Computed values

## low-cristobalite SiO2 (101) facet terminated by single silanols at 4.9/nm², C atom (in a molecule with no bond to the surface; bonded to 2 C and 2 Co) of intact adsorbed dicobalt hexacarbonyl tert-butylacetylene, coverage 0.61 per nm²
HSE06 ΔSCF on r2SCAN+rVV10 geometries results
remark: its lab check passed, but had no case like this
C 1s binding energy (referenced to the vacuum level of the adsorbate-free surface, calibrated to one measured line): 289.91 eV

## bare cubic TaN(100), distorted, C atom (bonded to H, C and 2 Co) of intact adsorbed dicobalt hexacarbonyl tert-butylacetylene, coverage 0.65 per nm²
PBEsol ΔSCF on r2SCAN+rVV10 geometries results
remark: its lab check passed, but had no case like this; the thin slab distorts; the surface is metastable, as it has a lower form; a lower magnetic state wasn't used; partly dissociated, with a bond stretched by over 18%; the slab is probably too thin, so it may be 0.4 eV off
binding energy of the C 1s photoemission line (zero at the Fermi level, calibrated using one measured line): 283.68 eV

## amorphous HfO2 with 6.7 F per nm², C atom (bonded to 3 H and Si; one of 3 alike) of intact adsorbed SiMe3Cl, coverage 0.84 per nm²
PBEsol ΔSCF on r2SCAN+rVV10 geometries results
remark: its lab check passed, but had no case like this; one small patch, and a learned potential made the glass; the surface is metastable, as it has a lower form
C 1s binding energy (referenced to the vacuum level of the adsorbate-free surface, calibrated to one measured line): 290.44 eV

## bare W(110) surface, C atom (in C2H4; bonded to 2 H and C, and to 2 W of the surface) of the adsorbed product of the step Et* → CH2=CH2* + H* (earlier: Et is adsorbed alone), coverage 0.88 per nm²
RPBE ΔSCF on r2SCAN+rVV10 geometries results
remark: its lab check passed, but had no case like this; the product may have lower forms
binding energy of the C 1s photoemission line (zero at the Fermi level, calibrated using one measured line): 284.21 eV

## H–Si(111) (one Si–H bond per top-layer atom), C atom (in C3H7O; bonded to H, O and 2 C) of reacted acetone (turned into C3H7O (with H from the slab, on Si)), coverage 0.87 per nm²
PBEsol ΔSCF on r2SCAN+rVV10 geometries results
remark: other products may be lower
C 1s binding energy (referenced to the vacuum level of the adsorbate-free surface, calibrated to one measured line): 290.97 eV

## OH-terminated m-ZrO2(-111) (4.5 bridging OH nm⁻²), C atom (bonded to 3 H and N; the higher in binding energy of 2 such) of intact adsorbed 1,3-dimethylimidazol-2-ylidene, coverage 0.75 per nm²
PBEsol ΔSCF on r2SCAN+rVV10 geometries results
remark: its lab check passed, but had no case like this; a bond of the surface opens
C 1s binding energy (referenced to the vacuum level of the adsorbate-free surface, calibrated to one measured line): 291.35 eV

## hydroxylated α-Al2O3(0001), with 15.3 bridging OH per nm², C atom (in C4FeO4; bonded to O and Fe; C-O 1.15 Å, C-Fe 1.75 Å; one of 2 alike) of the adsorbed product of the step Fe(CO)5 → Fe(CO)4* + CO, coverage 0.73 per nm²
HSE06 ΔSCF on r2SCAN+rVV10 geometries results
remark: its lab check passed, but had no case like this; the product may have lower forms; less sure, as electrons probably drifted into a level that the hole pulls down
C 1s binding energy (referenced to the vacuum level of the adsorbate-free surface, calibrated to one measured line): 291.61 eV

## bare AlN(10-10) surface, C atom (in C4H10Al; bonded to 3 H and C; C-C 1.55 Å) of reacted AlEt3 (split into C4H10Al (on Al and N) and C2H5 (on Al)), coverage 1.08 per nm²
PBEsol ΔSCF on r2SCAN+rVV10 geometries results
remark: its lab check passed, but had no case like this; other products may be lower
C 1s binding energy (referenced to the vacuum level of the adsorbate-free surface, calibrated to one measured line): 289.96 eV

## hydroxylated wurtzite ZnO(0001), with 5.6 bridging OH per nm², C atom (in C5H15N2Sn; bonded to 3 H and N; one of 4 alike) of the adsorbed product of the step O-H* + SnMe(NMe2)3 → O-SnMe(NMe2)2* + HNMe2, coverage 0.92 per nm²
HSE06 ΔSCF on r2SCAN+rVV10 geometries results
remark: its lab check passed, but had no case like this; the slab has an unscreened polarization field; the slab's own field lowers the top's lines by roughly 0.2 eV against the substrate's; the product may have lower forms
C 1s binding energy (referenced to the vacuum level of the adsorbate-free surface, calibrated to one measured line): 288.96 eV

## bare Cu(111) surface, C atom (in C11H10Co2O5; bonded to O and Co) of the adsorbed product of the step CCTBA → CO* + C11H10Co2O5* (CCTBA dissociates at its Co-C bond), coverage 1.14 per nm²
PBEsol ΔSCF on r2SCAN+rVV10 geometries results
remark: its lab check passed, but had no case like this; the product may have lower forms
binding energy of the C 1s photoemission line (zero at the Fermi level, calibrated using one measured line): 286.57 eV

## Ru(0001) with a quarter monolayer of atomic oxygen adsorbed at hcp hollows in a (2×2) arrangement, C atom (bonded to 3 H and N; C-N 1.46 Å) of intact adsorbed Hf(NEtMe)4, coverage 0.57 per nm²
RPBE ΔSCF on r2SCAN+rVV10 geometries results
remark: its lab check passed, but had no case like this; the hole is probably overscreened in this small cell; a charge-transfer final state, so the main line may lie higher
binding energy of the C 1s photoemission line (zero at the Fermi level, calibrated using one measured line): 286.32 eV

## bare Ir(111), C atom (bonded to 3 H and O; one of 4 alike) of intact adsorbed Ti(OMe)4, coverage 0.98 per nm²
PBEsol ΔSCF on r2SCAN+rVV10 geometries results
remark: its lab check passed, but had no case like this
binding energy of the C 1s photoemission line (zero at the Fermi level, calibrated using one measured line): 285.87 eV